## cubic SrTiO3, Ti_i
HSE06 results
remark: The perfect crystal gains by a distortion that a defect or a carrier set off in the larger supercell, so it is probably unstable at 0 K, and these numbers are for the undistorted form
PL band width W(300 K) for hole capture by the +3 state: 0.62 eV

## Ag2Ga2Se3S [C2], F_S
r2SCAN with HSE06 band edges results
PL band width W(300 K) for hole capture by the -1 state: 0.30 eV

## CuAsO4 [C2/m], C_O, 4i position, fractional coordinates 0.44, 0, 0.14
r2SCAN+rVV10 with HSE06 band edges results
remark: further charges may be stable
PL band width W(300 K) for hole capture by the +1 state: 0.36 eV

## GaAl3N4 [Pm], Mg_Al, position 1a, x/a = 0.5, y/b = 0, z/c = 0.33
r2SCAN with HSE06 band edges results
remark: further charges may be stable
PL band width W(300 K) for electron capture by the 0 state: 0.53 eV

## orthorhombic CaTiO3 [Pnma], N_O, 8d site (0.21, 0.54, 0.71)
r2SCAN with HSE06 band edges results
remark: further charges may be stable; By its imaginary polar vibration the perfect crystal would distort at 0 K, and these numbers are for the undistorted form
PL band width W(300 K) for electron capture by the 0 state: 0.68 eV

## RbLuO2 [R-3m], Zr_Lu
r2SCAN with HSE06 band edges results
remark: further charges may be stable
PL band width W(300 K) for hole capture by the 0 state: 0.62 eV

## LiCuO [I4/mmm], Mn_Li
r2SCAN with HSE06 band edges results
PL band width W(300 K) for hole capture by the 0 state: 0.28 eV

## Lu4Zr3O12 [P1], F_O, position 1a, x/a = 0.07, y/b = 0.6, z/c = 0.9
r2SCAN with HSE06 band edges results
PL band width W(300 K) for hole capture by the 0 state: 0.65 eV

## Li8TaNb7O24 [R3], Ti_Nb, Wyckoff 9b, (x, y, z) = (0.17, 0.83, 0.11)
r2SCAN with HSE06 band edges results
remark: further charges may be stable
PL band width W(300 K) for electron capture by the 0 state: 0.71 eV

## hexagonal RbMgF3, S_F, 12k position, fractional coordinates 0.17, 0.33, 0.58
r2SCAN with HSE06 band edges results
PL band width W(300 K) for hole capture by the -1 state: 0.65 eV

## K3VO3S [P2_1/m], Si_V
r2SCAN with HSE06 band edges results
PL band width W(300 K) for electron capture by the 0 state: 0.48 eV

## LaSiBO5 [P3_1], Be_B
r2SCAN with HSE06 band edges results
PL band width W(300 K) for electron capture by the 0 state: 0.90 eV

## SrTeO4 [Pbcn], F_O, 8d site (0.21, 0.33, 0.13)
r2SCAN with HSE06 band edges results
PL band width W(300 K) for hole capture by the -1 state: 0.68 eV

## In(SeO3)(OH) [P-1], F on O's site, site 2i at 0.35 0.88 0.31
r2SCAN with HSE06 band edges results
remark: further charges may be stable
PL band width W(300 K) for hole capture by the 0 state: 0.81 eV

## Sr2LaGaO5 [Fmmm], substitutional vanadium on the gallium site
r2SCAN with HSE06 band edges results
PL band width W(300 K) for electron capture by the +2 state: 0.75 eV

## CaSi(BO3)2 [R-3], Si_B
r2SCAN with HSE06 band edges results
PL band width W(300 K) for hole capture by the -1 state: 0.89 eV